Computed values

r2SCAN+rVV10 gives a C dangling bond with three Si back bonds near the interface of SiO2 on 4H-SiC{0001} polar faces (0.8 Å into the 4H-SiC from interface 2, the C face, (000-1), of 4H-SiC against SiO2, total charge 0, reaction: C-H + HF → C-F + H2) (remark: one path at one site in one model; not checked against measurements) a forward barrier of 5.20 eV, a reverse barrier of 3.01 eV and a reaction energy (final less initial state) of 2.19 eV.
HISS gives an unsaturated bond on a Si atom bonded to three N atoms, close to the interface of Si3N4 on the polar faces of GaN (5.1 Å into the amorphous Si3N4 from interface 2, the N face, (000-1), of GaN against Si3N4, total charge 0, reaction: Si• + NH3 → Si-NH2 + H) (remark: one path at one site in one model; the bonds that change differ from those named; the released atom ends up bonded, not free; a carrier stays in the bands, so the reacting atoms have another charge; not checked against measurements) a forward barrier of 0.92 eV, a reverse barrier of 0.93 eV and a reaction energy (final less initial state) of -0.01 eV.
r²SCAN gives intact Al–O bond near the amorphous Al2O3/amorphous InGaZn4O7 interface (2.9 Å into the amorphous Al2O3 from interface 1, total charge 0, reaction: Al-O + H2 → Al-H + H-O) (remark: one path at one site in one model; the reactants have a lower arrangement; not checked against measurements) a forward barrier of 0.12 eV and a reaction energy (final less initial state) of -0.01 eV.
r²SCAN predicts that near-interface Si dangling bond (back bonds: 2 Si, 1 O) in HfSiO4 on Si(001) (0.6 Å into the Si from interface 2, the lower (001) face of Si against HfSiO4, total charge 0, reaction: Si• + HF → Si-F + H) (remark: one path at one site in one model; the released atom ends up bonded, not free; not checked against measurements) has a forward barrier of 1.18 eV, a reverse barrier of 1.89 eV and a reaction energy (final less initial state) of -0.72 eV.
HSE06 gives an N dangling bond (back-bonded to two Si) near the nitrided SiO2/Si(001) interface (1.9 Å into the amorphous SiO2 from interface 2, total charge 0, reaction: N-H → bare N + H in a nearby bond) (remark: one path at one site in one model; not checked against measurements) a forward barrier of 3.78 eV, a reverse barrier of 0.81 eV and a reaction energy (final less initial state) of 2.97 eV.
r²SCAN predicts that a regular Si-Si bond near the interface of SiO2 on Si0.75Ge0.25(001) strained to Si (1.6 Å into the Si0.75Ge0.25 from interface 1, total charge 0, reaction: Si-Si + HCl → Si-Cl + H-Si) (remark: one path at one site in one model; more than one step, with one saddle converged; not checked against measurements) has a forward barrier of 1.38 eV and a reverse barrier of 0.91 eV.
r²SCAN predicts that a regular O atom near the interface of amorphous HfO2 on amorphous InGa3Zn2O8 (2.0 Å into the amorphous HfO2 from interface 1, total charge +1, reaction: O-H → H on another O, sought towards the channel's middle) (remark: one path at one site in one model; the reactants have a lower arrangement; not checked against measurements) has a forward barrier of 0.39 eV.
HISS predicts that an O vacancy near the interface of a-SiO2 on ML MoS2 (2.5 Å into the amorphous SiO2 from interface 1, total charge 0, reaction: Si-Si + H2 → Si-H + H-Si) (remark: one path at one site in one model; an end point may not be fully relaxed; not checked against measurements) has a forward barrier of 2.11 eV, a reverse barrier of 3.77 eV and a reaction energy (final less initial state) of -1.66 eV.